HSE06 hybrid DFT run on β-pyrochlore KOs2O6 finished: net magnetic moment μ = 0.03 μB per atom
revPBE+D3 run on inverse spinel MgIn2S4 in Imma, No. 74 finished: bulk modulus B_0 = 73 GPa
r2SCANh run on zinc-blende BeS in F-43m, No. 216 finished: lattice parameter a = 4.867 angstrom; vs measured: a = 4.86 Å (sphalerite, powder)
r2SCAN+rVV10 run on rock-salt EuO finished: net magnetic moment μ = 3.48 μB per atom; vs measured: saturation moment per atom 3.4 μB (rock-salt)